Ba2FeV2O8(OH) (space group P21/m, #11)
functional: r²SCAN+U and HSE06
frequency of the strongest IR mode: 3331 cm-1
intensity of the strongest IR band: 2469 km/mol
total IR intensity: 13480 km/mol
maximum polar LO phonon wavenumber: 3356 cm-1

sodium hexafluorophosphate (space group Fm-3m, #225), conduction electrons
functional: HSE06 with spin–orbit coupling
peak relaxation-time-normalized power factor at room temperature: 3.3 ×10¹⁰ W/(m K² s)
peak relaxation-time-normalized power factor at 600 K: 9.4 ×10¹⁰ W/(m K² s)
peak relaxation-time-normalized power factor at 900 K: 17 ×10¹⁰ W/(m K² s)

Ti3Mo3Ge2Si (space group P-62m, #189)
functional: r2SCAN meta-GGA
a-axis plasma energy: 2.4 eV
c-axis plasma frequency: 4.1 eV

Y2RhSbO7 (space group Imma, #74)
functional: r2SCAN meta-GGA
εs: 15.2

Ba5P2O2 (space group Ima2, #46), mobile holes (h⁺)
functional: r²SCAN with spin–orbit coupling
Seebeck coefficient at room temperature and a carrier concentration of 1e+18 cm⁻³: 648 μV/K
Seebeck coefficient at room temperature and a carrier concentration of 1e+19 cm⁻³: 450 μV/K
Seebeck coefficient at room temperature and a carrier concentration of 1e+20 cm⁻³: 252 μV/K
Seebeck coefficient at room temperature and a carrier concentration of 1e+21 cm⁻³: 65 μV/K

chalcopyrite NaPN2 (space group I-42d, #122)
functional: r2SCAN meta-GGA
remark: signs depend on the cell's orientation
clamped-ion electro-optic coefficient r41: -1.09 pm/V
clamped-ion electro-optic coefficient r63: -1.07 pm/V

HfAl4C4 (space group P-3m1, #164)
functional: PBEsol with spin–orbit coupling
total e–ph coupling constant: 0.22
relative contribution of the three lowest phonon branches to λ: 12 %
superconducting critical temperature Tc: 0.00 K
Tc^aniso: 0.13 K
electronic heat capacity coefficient renormalised by electron-phonon coupling: 3.9 mJ/(K² mol of formula units)
N(EF) for both spins: 0.15 per eV per atom

PtS4F (space group P-1), electrons
functional: HSE06 with spin–orbit coupling
peak relaxation-time-normalized power factor at room temperature: 12 ×10¹⁰ W/(m K² s)
peak relaxation-time-normalized power factor at 600 K: 24 ×10¹⁰ W/(m K² s)
peak relaxation-time-normalized power factor at 900 K: 29 ×10¹⁰ W/(m K² s)

BaLaCuTe2Se (space group Cmcm, #63)
functional: r²SCAN with spin–orbit coupling
remark: The undoped crystal's own electrons and holes change the coefficient by 10 μV/K or more up to 10¹⁸ per cm³ at 900 K, and the second set's often at heavier doping and lower temperature too. Those values hang on the gap, and on giving electrons and holes the same relaxation time. r2SCAN usually makes a gap too narrow. HSE06 gives these bands a gap of 1.22 eV
undoped a-axis Seebeck coefficient at 600 K: -209 μV/K
undoped a-axis Seebeck coefficient at 900 K: -215 μV/K
undoped thermopower at 600 K with ∇T along b: -62 μV/K
undoped thermopower at 900 K with ∇T along b: -77 μV/K
undoped thermopower at 600 K with ∇T along c: -366 μV/K
undoped thermopower at 900 K with ∇T along c: -308 μV/K

diamond (carbon), at 600 K
functional: r2SCAN meta-GGA
phonon frequency below which 50% of the heat is carried: 644 cm-1
phonon frequency below which 90% of the heat is carried: 908 cm-1

manganese distannide (space group I4/mcm, #140)
functional: r2SCAN meta-GGA
F_vib(50 K): 21 meV per atom
F_vib(100 K): 14 meV per atom
F_vib(200 K): -12 meV per atom
F_vib(298 K): -51 meV per atom
F_vib(600 K): -212 meV per atom
F_vib(1000 K): -486 meV per atom

cobalt monoboride (space group Pnma, #62)
functional: r2SCAN meta-GGA
average phonon frequency of the Co atoms: 256 cm-1
average phonon frequency of the B atoms: 580 cm-1